First-principles data

With DFT-LDA, we obtain for Hf4Ta in P-3m1 (at 0.5 GPa) a density of states within about 0.2 eV of the Fermi energy of 1.161 states/eV per atom. With DFT (PBE), we obtain for aluminum in No. 225 a compression modulus of 80 GPa. Experimentally, it has a bulk modulus of 72 GPa (298 K). With r2SCAN meta-GGA, we obtain for ilmenite-type manganese metastannate a maximum local spin moment of 4.530 μ_B. With DFT (PBEsol), we obtain for a sheet of AlSe (+0.75% uniaxial strain along a shortest lattice vector) a hole effective mass (harmonic mean over directions) of 0.758 mₑ, a strain energy per atom of 0.248 meV per atom and a uniaxial membrane stress (negative in compression) of 0.315 N/m. With r2SCAN meta-GGA, we obtain for Cd3ZnSe2Te2 in No. 156 (-4.5% uniaxial strain along [0001]) an average volume per atom of 29.9 Å^3/atom. Calculations on AgCuAuSn in No. 216 with DFT-LDA yield an E_f of 0.03 eV atom⁻¹. With vdW-DF2, we obtain for ZnGe2O3 in No. 129 a calculated E_gap of 0.00 eV. With DFT (PBE), we obtain for Nb2Co3Ag in R-3m (-0.5% uniaxial strain along [1-100]) an a-axis length of 4.838 angstrom, a c-axis lattice parameter of 12.61 angstrom, a density of 9.139 g/cm^3, an average nearest-neighbour interatomic distance of 2.568 angstrom, a shortest Nb–neighbor distance in the first coordination shell of 2.815 angstrom and a maximum distance from Nb to its first-shell neighbors of 3.096 angstrom.